With r²SCAN+rVV10, we obtain for a short-circuited Pt(111)/wurtzite Al0.67Sc0.33N(0001)/Pt(111) capacitor (8 cation planes thick, ordered alloy with zigzag chains of the rarer cation, fcc Pt strained to fit the film, abrupt single-domain model, with Si in place of all the outermost cations at its top interface, polarized toward the top interface) (remark: not checked against measurements; an electrode reconstructed) an out-of-plane polarization in the film's middle as a share of the bulk's of 102 %.